Simulation summary

- InGaZnO4 (IGZO) [P2/m], nitrogen in an interstitial position (N_i), spin-1 center with charge +1 and pseudo-Cs symmetry, Ga/Zn row-ordered model: r2SCAN on HSE06 geometries (remark: this charge is never the stable one) total net spin on gallium atoms 0.01 electrons, total net spin on indium atoms 0.07 electrons, total net spin on nitrogen atoms 1.17 electrons, total net spin on oxygen atoms 0.75 electrons, total net spin on zinc atoms 0.00 electrons
- GaN (gallium nitride), gallium-on-nitrogen antisite (Ga_N), q = -1, S = 1/2, approximate Cs symmetry: DD-PBE0 on HSE06 geometries total net spin on gallium atoms 0.67 electrons, total net spin on nitrogen atoms 0.33 electrons
- alpha-quartz silica [P3_221], gallium substituting for silicon neighboring phosphorus substituting for silicon (Ga_Si–P_Si), q = -1, S = 1/2, approximately C1 symmetry: HSE06 (remark: this charge is never the stable one) total net spin on gallium atoms 0.00 electrons, total net spin on oxygen atoms 0.46 electrons, total net spin on phosphorus atoms 0.52 electrons, total net spin on silicon atoms 0.01 electrons
- beta-gallium oxide [C2/m], gallium–oxygen divacancy (V_Ga–V_O), defect charge 0, electron spin 1/2, Ga site with 4 bonds to O averaging 1.84 Å plus O site with 3 bonds to Ga averaging 1.91 Å, symmetry close to Cs: DD-PBE0 on HSE06 geometries total net spin on gallium atoms -0.01 electrons, total net spin on oxygen atoms 1.01 electrons
- ordered Hf0.5Zr0.5O2 [Pc], gallium substituting for hafnium (Ga_Hf), polar orthorhombic phase, Hf and Zr in alternate (001) planes, charge +1, spin 1, about C1 symmetry: DD-PBE0 on HSE06 geometries (remark: a lower, rearranged state exists) total net spin on gallium atoms -0.01 electrons, total net spin on hafnium atoms -0.03 electrons, total net spin on oxygen atoms 2.06 electrons, total net spin on zirconium atoms -0.03 electrons
- zinc-blende GaP [F-43m], interstitial P, charge 0, spin 1/2, about Cs symmetry: DD-PBE0 on HSE06 geometries total net spin on gallium atoms 0.14 electrons, total net spin on phosphorus atoms 0.86 electrons
- Si (silicon), gallium substitutional neighboring a gallium substitutional (Ga_Si–Ga_Si), defect charge -1, electron spin 1/2, symmetry close to trigonal D3d: DD-PBE0 on HSE06 geometries total net spin on gallium atoms 0.46 electrons, total net spin on silicon atoms 0.55 electrons